{"compound": "SrY8", "space_group": "Fmmm", "method": "r²SCAN", "log moment slope with log volume": 0.52, "hydrostatic bulk modulus [GPa]": 34.4}
{"compound": "Al3Cu2FeHf2Zr", "space_group": "Amm2", "method": "r²SCAN", "log moment slope with log volume": 3.57, "hydrostatic bulk modulus [GPa]": 132}
{"compound": "Ni2RhPt3", "space_group": "P4/mmm", "method": "r²SCAN", "log moment slope with log volume": 1.20, "hydrostatic bulk modulus [GPa]": 241}
{"compound": "Tb-Cu-Bi compound Tb5CuBi3", "space_group": "P-62m", "method": "r²SCAN+rVV10", "remark": "4f moments left out", "log moment slope with log volume": 3.14, "hydrostatic bulk modulus [GPa]": 68.1}